Calculated properties

- an O vacancy with added H near the interface of Al2O3 on In-terminated InAs(001), 0.4 Å into the amorphous Al2O3 from interface 1, the upper cation-terminated (001) face of InAs against Al2O3: DFT-HSE06 (remark: one site in one model; the passivant doesn't stay bonded at the defect; includes a wider rearrangement of the stack; its depth differs with its charge; this method missed its lab check) energy of the +3/+1 transition level relative to the valence-band edge of InAs 0.08 eV